With PET-OMAD-S (machine-learned potential), we obtain for orthorhombic Ti<sub>4</sub>ZrN<sub>5</sub> (space group Immm, orthorhombic) ((001) in-plane biaxial strain of -1%) an E<sub>strain</sub> of 3.054 meV per atom and a ⟨σ<sub>∥</sub>⟩ (tension positive) of -5.132 GPa.

With MACE-MPA-0 (machine-learned potential), we obtain for HfGeO4 (space group Pc) a B<sub>0</sub> of 184 GPa. Measurements on HfGeO4 (I41/a) find a bulk modulus of 242 GPa.

With DFT (LDA), we obtain for rhombohedral HgLi<sub>2</sub>Si<sub>2</sub>O<sub>6</sub> (space group R-3, rhombohedral) a conduction-band effective mass of 0.42 m_e.

With MACE-MPA-0 (machine-learned potential), we obtain for LaTaO4 (space group Cmc21) (-2.4% biaxial strain in the (001) plane) an E<sub>strain</sub> of 10.56 meV per atom and a ⟨σ<sub>∥</sub>⟩ (tension positive) of -4.969 GPa.

With CHGNet 0.3.0 (machine-learned potential), we obtain for orthorhombic SnSiO<sub>4</sub> (space group Cmmm, orthorhombic) ((001) in-plane biaxial strain of +1%) a cell volume per atom of 10.3 Å3/atom.

Calculations on trigonal MgGeNP (space group P3m1, trigonal) (under uniaxial strain of +2% in the [11-20] direction) with LAK yield a conduction-band effective mass of 0.32 m_e.

With PBE+D3(BJ), we obtain for monoclinic Sn<sub>3</sub>GeSe<sub>8</sub> (space group P2/m, monoclinic) (ε = +2% along [100], all other strain components zero) a mean nearest-neighbor separation of 2.685 Å, a shortest Ge–neighbor distance in the first coordination shell of 2.630 Å and a first-shell Ge bond distance (max.) of 2.634 Å.

With GW (G0W0@PBE), we obtain for tetragonal TiHfO<sub>4</sub> (space group I4<sub>1</sub>md, tetragonal) ((001) in-plane biaxial strain of +0.75%) a computed energy gap of 3.89 eV. When TiHfO4 (orthorhombic, Pbcn) is measured, the optical gap is 3.42 eV (film, annealed, indirect allowed transition, XPS Hf:Ti 0.38:0.62, optical absorption).